First-principles data

| compound | symmetry | case | functional | remark | result | experiment |
|---|---|---|---|---|---|---|
| CsPb(CO3)F | P-6m2 | (10-10) surface, ending in PbF over O, from the bulk band edges | DFT-HSE06 | - | EA 1.87 eV | - |
| YAl3C3 | P63/mmc | Al and Y on each other's sites, charge: 0 | DFT-r2SCAN | - | E_f (close antisite pair) 3.96 eV | - |
| Ga2GeSe | I-42d | (101) surface, ending in half a plane of Ga over Ge, from the bulk band edges | DFT-HSE06 | - | VBM depth below vacuum 5.01 eV | - |
| CaO₂ | C2/c, no. 15 | substitutional F on the O site | r2SCAN with HSE06 band edges | - | emission FWHM at 300 K for electron capture in charge state 0 0.70 eV | - |
| SrIrGe₃ (001) surface | I4mm, no. 107 | Sr-terminated, with Ge beneath and, on the other side, Ir-terminated, with 2 Ge beneath | DFT-r2SCAN | - | mean E_surf 1.36 J/m²; directionally averaged mean tensile surface stress f 0.9 N/m | - |
| C₆H₆O₄ (102̄) surface | P2₁/m, no. 11 | terminated by a half-occupied layer of H, with H (out of CH), C (out of C₂O), O (out of H₂O), O (out of C₂H₂O), C₂H₂ (out of C₂H₂O), 2 H (out of H₂O), CO (out of C₂O), C (out of CH), CO, a half-occupied layer of H and CO beneath, from the bulk band edges | DFT-HSE06 | - | EA 2.13 eV | - |
| Ba2GaTaO6 | Fm-3m | neutral Ta vacancy, Ta-rich | DFT-r2SCAN | - | formation energy E_f 15.78 eV | - |
| Rb₂Ag(SCN)₃ (010) surface | P2₁/c, no. 14 | Rb-terminated, with N beneath, from the bulk band edges | DFT-r2SCAN | - | EA 1.69 eV | - |
| HgZn3S4 | Pmn21 | (100) surface, ending in HgZnS2 over S, from the bulk band edges | DFT-HSE06 | - | VBM depth below vacuum 6.44 eV | - |
| Ca2HfO4 | Pbam | F on O's site, site 4h at 0.14 0.81 0.5, in the growth that favours it most | r2SCAN with HSE06 band edges | further charges may be stable | formation energy with the Fermi level at midgap -1.06 eV | - |
| BaAs₂O₆ | C2/c, no. 15 | - | DFT-r2SCAN | - | NN As–O separation 1.65 Å; NN Ba–O separation 2.70 Å | - |
| HfZrO₄ | Pc, no. 7 | Mg-Ti pair (Mg_Hf–Ti_Hf), ordered alloy structure | DFT-r2SCAN | - | (0/2−) transition level above the valence band 0.32 eV; (2−/3−) triple acceptor level above the valence band 3.69 eV; (3−/4−) transition level above the valence band 4.51 eV | - |
| cubic perovskite SrHfO₃ | - | - | DFT-r2SCAN | - | E_f -3.61 eV atom⁻¹ | SrHfO3 (monoclinic): formation enthalpy -1827 kJ/mol |
| cubic CaTiO₃ (100) surface | - | TiO₂-terminated, with CaO beneath, from the bulk band edges | DFT-HSE06 | - | VBM depth below vacuum 6.46 eV | - |
| TaW (100) surface | Pm3̄m, no. 221 | terminated by a half-occupied layer of Ta, with W beneath | DFT-r2SCAN | - | mean tensile surface stress (τ11 + τ22)/2 2.7 N/m | - |
| Sc₂O₂S (101̄2) surface | P6₃/mmc, no. 194 | Sc-terminated, with O beneath | DFT-r2SCAN | - | perpendicular relaxation of the outermost scandium atoms away from the slab's central plane -0.34 Å | - |
| Fe3AlSi2 | P4/mmm | (100) surface, ending in half a plane of AlSi2 over 3 Fe | DFT-r2SCAN | - | workfunction 4.49 eV | - |
| CaCN₂ | R3̄m, no. 166 | substitutional Li on the Ca site, at the defect's most favorable μ limit | r2SCAN with HSE06 band edges | further charges may be stable | charge-state 0 formation energy (EF at the VB maximum) 2.84 eV; charge-state -1 formation energy (EF at the VB maximum) 3.79 eV | - |
| CdₓMn₁₋ₓSe (x = 0.25) | F4̄3m, no. 216 | randomly mixed alloy | DFT-HSE06 | - | calculated E_gap 2.66 eV | - |
| C₁₂H₁₂F₄O₈Zn (110) surface | P1̄, no. 2 | H-terminated, with H₃O₃ beneath, from the bulk band edges | DFT-HSE06 | - | EA 2.49 eV | - |
| Ga4AlSb5 | R3m | Mn on Ga's site, site 3a at 0 0 0.2 | r2SCAN+rVV10 with HSE06 band edges | - | number of unpaired electrons (q = 0) 4; number of unpaired electrons (q = -1) 5 | - |
| Zr5C3As2 | R-3m | (10-11) surface, ending in Zr over C, As, Zr and Zr and, on the other side, ending in As over Zr, Zr, C, C and Zr | DFT-r2SCAN | - | mean E_surf 1.88 J/m²; directionally averaged mean tensile surface stress f 2.5 N/m | - |
| GeSi₇ | P4̄3m, no. 215 | Ge vacancy | DFT-HSE06 | - | (+/0) donor level above the valence band 0.00 eV; (+/0) donor level below the conduction band 0.96 eV; (0/−) acceptor level above the valence band 0.82 eV; (0/−) acceptor level below the conduction band 0.15 eV | - |
| Sb₂S₃ (211̄) surface | P2₁/m, no. 11 | Sb₂S₃-terminated, with Sb₂S₃ beneath | r2SCAN+rVV10 | - | mean tensile surface stress (τ11 + τ22)/2 -0.3 N/m | - |
| CdSnAsP | I212121 | Sn vacancy, in the growth that favours it most | r2SCAN+rVV10 with HSE06 band edges | - | formation energy with the Fermi level at midgap 1.59 eV | - |
| K2Mg2AsP | P4mm | As on P's site, in the growth that favours it most | r2SCAN+rVV10 with HSE06 band edges | - | charge-state 0 formation energy (EF at the VB maximum) -0.03 eV | - |
| rutile (TiO₂) | - | F-vacancy pair (F_O–V_O) | DFT-HSE06 | sensitive to the host's soft mode; F_O–v_O(+3) may not be converged | E_bind for Fermi level at the host's own trapped hole's level (positive if bound) 0.04 eV; E_bind for EF at midgap (positive if bound) 0.04 eV | - |
| Y₂MoO₃(SeO₃)₃ | P1̄, no. 2 | substitutional vanadium on the Mo site | DFT-HSE06 | - | (0/−) acceptor level above the valence band 1.02 eV; (0/−) acceptor level below the conduction band 3.16 eV | - |
| SrCaCoF7 | Pnma | (100) surface, ending in F over CaF4, from the bulk band edges | r2SCAN+U | - | EA 5.66 eV | - |
| MgCd₄Se₅ | I4̄, no. 82 | interstitial Cd | DFT-HSE06 | further charges may be stable | (2+/+) double donor level above the valence band 1.84 eV; (2+/+) double donor level below the conduction band 0.10 eV; (+/0) donor level above the valence band 1.92 eV; (+/0) donor level below the conduction band 0.02 eV | - |
| PtB (0001) surface | R3̄m, no. 166 | Pt-terminated, with B beneath | DFT-r2SCAN | - | E_surf 2.24 J/m² | - |
| CdAs2 | I4122 | (110) surface, ending in half a plane of Cd over 2 As | r2SCAN+rVV10 | - | E_surf 0.74 J/m² | - |